Calculations on Si_ad on Cu(111) with rev-vdW-DF2 yield a closest Si(ads)–Cu(surf) contact of 2.29 Å.